Calculated properties

## C6H4NO2⁻ binding to [Cu(H2O)4]⁺ in water to give [Cu(C6H4NO2)(H2O)] with release of 3 H2O, ligand, in any protonation state: picolinate
r²SCAN-D4/SMD//B3LYP-D4 with 12 explicit outer waters results
remark: the same calculation in ωB97M-V/SMD missed its lab check; the method's mean absolute error on like measurements is 1.9 log units
lg K for complex formation at 25 °C: 8.0

## a-In-Zn-O (cation ratio In:Zn = 1:5), O atom (bonded to 1 In and 3 Zn at 1.96 to 2.13 Å) (the lower in coupling of 2 such), melt-quench model no. 2, without defects
r2SCAN results
remark: such values missed their lab check; a learned potential made the glass
NQCC C_Q for ¹⁷O: -2.55 MHz
EFG tensor asymmetry: 0.31

## Si(001)-(2×1)-Cl surface, reaction Si2H6(g) + Cl* → SiH3* + SiH3Cl(g) (exchange with a surface group; the two bonds swap partners) at a surface Ge atom next to Ge, 2.36 nm² surface cell
rev-vdW-DF2//r²SCAN+rVV10 results
remark: not checked against measurements; includes a rearrangement after desorption
max(Ej − Ei) over all states i and later states j of the reaction path, including the desorbed state: 2.00 eV

## GaN, silicon incorporated on the nitrogen sublattice, charge 0, Cs but nearly C3v symmetry, local vibrational mode: the 3rd highest of 3, in a phonon gap
r2SCAN results
fractional contribution of the defect's silicon atom to the kinetic energy of the mode: 0.55
squared amplitude of the normalized mass-weighted eigenvector on a Ga atom 2.26 Å from the defect Si: 0.12
squared amplitude of the normalized mass-weighted eigenvector on a Ga atom 2.23 Å from the defect Si: 0.09
squared amplitude of the normalized mass-weighted eigenvector on a Ga atom 2.21 Å from the defect Si: 0.03
inclination to the c axis of the motion of the silicon atom in the defect: 80 deg

## gas-phase dissociative electron attachment e⁻ + AsH2(SiMe3) → AsH2⁻ + SiMe3
B2GP-PLYP-D3(BJ)//ωB97X-D3(BJ) results
remark: not checked against measurements
thermodynamic threshold (T = 0 K): 1.81 eV

## amorphous SiO2 surface with an OH density of 4.1 nm⁻², reaction O-H* + O-AlMe2* → (O)2AlMe* + CH4 (later ligand exchange; following O-H* + AlMe3 → O-AlMe2* + CH4; the grafted Al is bonded to one O and one OH of the surface), 1.45 nm² surface cell
r²SCAN+rVV10 results
remark: not checked against measurements; one patch of a glass that a learned potential made
net reaction energy to the desorbed, separated products: -0.65 eV
reaction energy to the adsorbed products, before desorption: -1.01 eV
ΔE_des of the gaseous product: 0.37 eV

## isolated neutral H–Fe atom pair, lowest-energy state found, with respect to the isolated atoms
scalar-relativistic PBE0 results
remark: not checked against measurements
interaction energy at a separation of 0.6 Å: 33.33 eV
interaction energy at a separation of 0.7 Å: 18.73 eV
interaction energy at a separation of 0.8 Å: 10.44 eV
interaction energy at a separation of 0.9 Å: 5.432 eV
interaction energy at a separation of 1 Å: 2.319 eV
interaction energy at a separation of 1.1 Å: 0.385 eV

## Si, nickel substitutional, charge +1, spin 1/2, about C3v symmetry, nucleus: Si with 1 Ni at 2.28 Å and 3 Si at 2.36 Å, 2.28 Å from the atom with the most spin
HSE06 results
remark: sensitive to the k-mesh
N↑ − N↓ in the atom's Voronoi cell: 0.233 electrons
s-orbital spin population in the atom's PAW sphere: 0.014 electrons
PAW-sphere p spin population of the atom: 0.093 electrons

## the reaction C2H4* → 2 CH2* on Cu(111)
r²SCAN+rVV10//rev-vdW-DF2 results
remark: not checked against measurements
reaction energy E_rxn, non-interacting separate adsorbates: 1.48 eV

## antipolar orthorhombic Pbca ZrO2 with a tellurium cation fraction of 6.25%, 0 GPa, Zr30Te2O64 quasirandom supercell, single configuration
HSE06 on r²SCAN+rVV10 geometries results
remark: not checked against measurements
energy difference from the polar Pca2_1 phase, E − E(Pca2_1): 3.4 meV per formula unit

## neutral loss of PF3 on electron ionization of gaseous Pt(PF3)3 (products: Pt(PF3)2⁺ + PF3 + 2 e⁻)
B2GP-PLYP-D3(BJ)//ωB97X-D3(BJ) results
remark: not checked against measurements
thermodynamic threshold (T = 0 K): 10.16 eV

## gaseous MoCl2, name: molybdenum dichloride
ωB97M-V//ωB97X-D3(BJ) results
Mo 4d AO contribution to the excess-electron MO (optimized anion): 77 %
Cl 3p AO contribution to the excess-electron MO (optimized anion): 20 %
RMS radius of the excess-electron orbital in the relaxed anion: 1.6 angstrom

## L21 InCu2Sc, r²SCAN geometry
HSE06 + Boltzmann transport with a constant mean free path results
remark: not checked against measurements
three-axis average of the transverse orbital MR at a field-mean free path product of 100 T nm: 1.3 %
three-axis average of the transverse orbital MR at a field-mean free path product of 1000 T nm: 48 %
orbital Δρ∥/ρ0 averaged over three axes at Bℓ = 100 T·nm: 0.80 %
orbital Δρ∥/ρ0 averaged over three axes at Bℓ = 1000 T·nm: 13 %

## 4H-SiC, silicon monovacancy, 4H polytype, charge -4, on the Si site with 4 C at 1.88 to 1.89 Å, atom: C with 3 Si at 1.77 Å, 2.1 Å from the defect
r2SCAN results
ground-state partial charge on carbon from Bader analysis: -2.65 e
change in C Bader charge relative to the perfect crystal: 0.08 e

## N on O's site in amorphous InGaZnO4, mean over 4 sites with 3 In + 1 Zn around the replaced O
HSE06 results
remark: a learned potential made the glass; not checked against measurements, and a related check on crystals missed; a single hole may be bound too weakly
charge-state transition level (+/0) under the CBM: 1.59 eV
charge-state transition level (0/-) under the CBM: 1.11 eV
charge-state transition level (+/0) referenced to the VBM: 0.92 eV
charge-state transition level (0/-) referenced to the VBM: 1.41 eV

## PH adsorbed on Si-terminated PtSi(011) (axes b < a < c)
rev-vdW-DF2 results
net Bader charge of the adsorbate: -0.44 e
Δφ on adsorption at 1.58 nm² per adsorbate: 0.03 eV
wavenumber of the stiffest harmonic adsorbate mode: 2244 1/cm

## AlMe2Cl adsorbed on fluorinated β-Ga2O3(010), with 2.9 terminal F and 8.7 bridging F per nm², coverage 0.73 × 10¹⁴ cm⁻², molecular state
r²SCAN+rVV10 results
remark: not checked against measurements; counts from the monomer, though the vapour can be largely dimers; the surface is metastable, as it has a lower form; at best metastable, as a reacted form is lower in r2SCAN+rVV10
adsorbate binding energy Eb (more negative = stronger binding): -2.44 eV

## the reaction BO* → B* + O* on Si-terminated TaSi2(10-12)
RPBE//rev-vdW-DF2 results
remark: not checked against measurements; the surface itself rearranges
reaction energy E_rxn, non-interacting separate adsorbates: -0.57 eV

## clean (001) face of TiSi2 in the C54 structure, surface Ti atom (bonded to 6 Si, and to N of the adsorbate; 0.1 Å below the adsorbate-free surface's top heavy atom) beside adsorbed atomic N, surface coverage 0.64 nm⁻²
RPBE ΔSCF on r²SCAN+rVV10 geometries results
remark: its lab check passed, but had no case like this; the thin slab distorts; the surface is metastable, as it has a lower form
XPS chemical shift of Ti 2p3/2 from the substrate component: 0.49 eV

## Rh
LAK results
remark: not checked against measurements
total Fermi surface area, summed over both spins: 95.4 Å⁻²
⟨vF⟩: 7.03 ×10⁵ m/s
g(EF), electronic density of states per atom at the Fermi level: 1.23 states/(eV atom)

## TS1 for H3PO4-assisted Si–N hydrolysis of Si(NH2)F2-NHSiH3 (Si3N4 cluster model) in water, 3 further explicit waters, etchant at 1 mol/L, associative path; at this point: Si-O forms
ωB97M-V/SMD//B3LYP-D4 results
Wiberg bond order (WBO) of the silicon–nitrogen bond to the leaving group: 0.89
intrinsic atomic orbital (IAO) charge on the Si center: 2.00 e
IAO charge on the leaving N: -1.20 e
Si-O Wiberg bond order (forming bond): 0.08

## gas-phase dissociation (CH2SiCl2)2⁺ → C2H3Cl4Si2 (SMILES Cl[Si]1(Cl)[CH][Si](Cl)(Cl)C1) + H⁺, parent molecule: 1,1,3,3-tetrachloro-1,3-disilacyclobutane
ωB97M-V//ωB97X-D3(BJ) results
remark: not checked against measurements
reaction energy for dissociation at 0 K: 7.96 eV

## amorphous InGaZnO_x (In/Ga/Zn molar ratio 1/4/1), O atom (neighbours Ga at 1.95 Å (which has 3 O), Ga at 1.96 Å (4 O), In at 2.20 Å (5 O), Zn at 2.20 Å (5 O); 2.54 Å from the defect) at an O vacancy (charge +1; the missing O was bonded to 1 In, 2 Ga and 1 Zn; nearest metals Ga at 1.7 Å, Zn at 2.0 Å, Ga at 2.3 Å, In at 2.4 Å and Ga at 3.5 Å)
r2SCAN results
remark: a learned potential made the glass; this form is never the stable one in HSE06
s-orbital spin population in the atom's PAW sphere: 0.006 electrons
atomic p spin population (PAW sphere): 0.057 electrons

## the reaction Al(CH3CH(CH2)CH3)(Me-amd)* → Al(CH3CH(CH2)CH3)* + Me-amd* on Al/Rh-terminated RhAl(110), Me-amd: N,N'-dimethylacetamidinate
harmonic transition-state theory on rev-vdW-DF2 results
remark: this method missed its lab check on barriers; DFT didn't follow the whole path
200 °C forward rate constant, log10(k/s⁻¹): 7.0
300 °C forward rate constant, log10(k/s⁻¹): 8.0
400 °C forward rate constant, log10(k/s⁻¹): 8.7
log10(k_rev/s⁻¹) at 300 °C, per site at unit coverages: 10.1

## the reaction COOH* → CO2* + H* on Mo/Si-terminated tetragonal MoSi2(110)
harmonic transition-state theory on optB88-vdW//rev-vdW-DF2 results
remark: the same calculation in rev-vdW-DF2 missed its lab check on barriers
200 °C forward rate constant, log10(k/s⁻¹): 5.5
300 °C forward rate constant, log10(k/s⁻¹): 6.9
400 °C forward rate constant, log10(k/s⁻¹): 7.9
log10(k_rev/s⁻¹) at 300 °C, per site at unit coverages: 2.6

## a-Si3N4 surface bearing 4.3 NH2 groups and 4.3 NH groups per nm², reaction Mo(CO)6 → MoC6O6(NH2)* (in which the surface's Si-N bond parts, with what it took from the surface in brackets) at a full inhibitor layer of butanoic acid (bound by nPrCOOH + NH2* → C4H7O2* + NH3; 4.3 per nm²), 1.16 nm² supercell
HSE06-D3(BJ)//r²SCAN+rVV10 results
remark: not checked against measurements; its edge-sharing tetrahedra may be unusually reactive; one patch of a glass that a learned potential made; the slab has a lower form
ΔE_rxn (separated reactants → adsorbed products): 0.64 eV

## Co substituting for Al at the Σ3 (111)[1-10] symmetric tilt grain boundary in CsCl-type RuAl, 1.62 solute atoms per nm²
r2SCAN results
remark: not checked against measurements
E_seg at the most stable site vs. the same site type in bulk RuAl (negative if bound): -0.19 eV

## RuScSi (P-62m), r²SCAN geometry
r²SCAN + spin-orbit coupling results
⟨vF⟩: 4.44 ×10⁵ m/s

## WO3 (P2_1/c), silicon at an interstitial site, μi = μi(pure element) for every species
rev-vdW-DF2 with HSE06 band edges results
remark: a lower state may be missing; not checked against measurements
defect formation enthalpy with the Fermi energy at midgap: -6.52 eV
equilibrium charge state for a mid-gap Fermi level: 4 e

## amorphous In-Zn oxide (In:Zn = 1:2), Zn atom (bonded to 4 O at 1.90 to 2.06 Å), defect-free, quenched sample 1
r²SCAN with semicore states results
remark: such values missed their lab check; a learned potential made the glass; the sign means little, as η is near 1
⁶⁷Zn quadrupolar coupling constant C_Q: -20.6 MHz

## Ta2Te3 (C2/m), r2SCAN-relaxed structure, b < c < a
HSE06 + Boltzmann transport with a constant mean free path results
remark: not checked against measurements; without dispersion, so weakly bound layers or chains may lie too far apart
three-axis average of the transverse orbital MR at a field-mean free path product of 100 T nm: 1.5 %
three-axis average of the transverse orbital MR at a field-mean free path product of 1000 T nm: 51 %
orbital Δρ∥/ρ0 averaged over three axes at Bℓ = 100 T·nm: 0.66 %
orbital Δρ∥/ρ0 averaged over three axes at Bℓ = 1000 T·nm: 18 %

## non-crystalline SiC hydrogenated to 42 at.% H (cell formula Si40C44H60), reaction Si-C + H2O → Si-OH + H-C of one molecule with one Si-C bond, attack at Si with 1 H and 3 C nearest neighbors, breaking a typical 1.86 Å bond to C, which has 4 Si neighbors and bond angles of 95°, 104° and 109° with that bond
r²SCAN+rVV10 results
remark: this method missed its lab check on reaction energies; the glass is a bond-switching model
energy of the product minus that of the free molecule plus the empty glass: 0.54 eV